First-principles data

A (100)-oriented surface of perovskite lanthanum scandate (against: SiC) was studied in band alignment in G0W0 (on r2SCAN's bands), where its barrier for electrons from cubic SiC by G0W0 equals 4.21 eV, its barrier for holes from cubic SiC by G0W0 equals 0.20 eV and its limiting barrier from cubic SiC by G0W0 equals 0.20 eV.